- Na2CaP4O12 (P4/nbm, tetragonal): PBE0 clamped-ion dielectric permittivity ε(∞) 2.42, minimum optical phonon frequency at q = 0 54 cm-1, maximum zone-center phonon frequency with LO-TO splitting 1370 cm-1
- ScNbNi2Sn2 (I-42d, tetragonal): r2SCAN+rVV10 net magnetization 0.00 μ_B/atom
- Sc3SiN (Cmcm, orthorhombic): r2SCAN, from the Fermi surface directionally averaged Drude plasma energy 3.43 eV
- Hf4ZrC4 (C2/m, monoclinic): linear response in r2SCAN e-ph coupling parameter λ from the r²SCAN meta-GGA 0.26
- NbW2Mo8 (C2/m), (132) surface: DFT-r2SCAN WF 4.00 eV
- PbAl4O7 (C2/c): DFT-r2SCAN net magnetization 0.00 μ_B/atom
- FeV2O6 (C2/m, monoclinic): r2SCAN+U (remark: the magnetic order is undecided) highest magnetic moment on any atom 3.37 Bohr magnetons, spontaneous magnetization 0.00 T, E(lowest non-FM order) − E(FM) 0.0 meV per magnetic atom
- ilmenite-type ZnSnO3 (R-3): DFT-r2SCAN shear modulus 48 GPa, Young's modulus E 131 GPa
- HfSnO4 (Cmmm, orthorhombic): r2SCAN+U mass density 8.09 g cm⁻³, decomposition energy ΔE_d (compound minus competing phases) 26 meV per atom
- AlGeTe (R-3m, rhombohedral): DFT-r2SCAN clamped-ion dielectric permittivity ε(∞) 8.97
- Ti2GaGe3 (Amm2): DFT-r2SCAN electron–phonon coupling constant times mean square phonon energy (r2SCAN, including any spin–orbit correction) 131 meV², α²F-weighted log-average phonon energy from r2SCAN, including any correction for SOC 20.8 meV, J_d (clean limit) 0.00 MA/cm²
- Cr8Ru (I4/mmm, tetragonal): DFT-r2SCAN mass density 7.34 g cm⁻³, decomposition energy ΔE_d (compound minus competing phases) 49 meV per atom, atomization energy per atom 3.75 eV atom⁻¹, total DOS at the Fermi energy 0.26 per eV per atom